First-principles data

When TiV₂PdN in P4/mmm is calculated with r2SCAN meta-GGA, the elastic constant (C11) is 383 GPa, the elastic constant (C12) is 110 GPa, the elastic constant (C13) is 105 GPa, the elastic constant (C33) is 388 GPa, the elastic constant (C44) is 97.3 GPa and the elastic constant (C66) is 97.5 GPa.
When In₇GeIrO₈ in F4̄3m is calculated with r2SCAN meta-GGA, the elastic constant (C11) is 240 GPa, the elastic constant (C12) is 80.3 GPa and the elastic constant (C44) is 39.2 GPa.